Calculated properties

Crystal & Symmetry & Case & Theory & Remark & Result \\
\hline
orthorhombic AlFeZnO4 (110) surface & Imma, orthorhombic & outermost layer half a layer of Zn, subsurface FeAlO4, from the bulk band edges & r2SCAN+U & - & conduction band minimum below the vacuum level 3.76 eV \\
orthorhombic ZrRhNaO4 & Imma, orthorhombic & O_i, Δμ at the growth limit of lowest defect ΔHf & r2SCAN with HSE06 band edges & - & energy of defect formation with the Fermi level at the gap centre 1.50 eV \\
kagome Fe3Sn2 & R-3m & dilute Mn solute & r²SCAN & it replaces Fe; with a chemical potential of 0.0 eV for the replaced atom & solution energy E_sol (elemental solute reference) -0.10 eV \\
β-PbO & - & S_O, Δμ at the growth limit of lowest defect ΔHf & r2SCAN+rVV10 with HSE06 band edges & further charges may be stable & defect formation energy at the valence band maximum (q = +4) -1.59 eV; defect formation energy at the valence band maximum (q = +3) -0.99 eV; defect formation energy at the valence band maximum (q = +2) -0.69 eV; defect formation energy at the valence band maximum (q = 0) 1.06 eV; defect formation energy at the valence band maximum (q = -2) 7.93 eV \\